Calculated properties

Within r2SCAN+rVV10, trigonal Yb₂O₂S [P3̄m1, No. 164] (at 3 GPa) (remark: 4f levels left out) is found to have a hole effective mass (harmonic mean over directions) of 0.892 mₑ.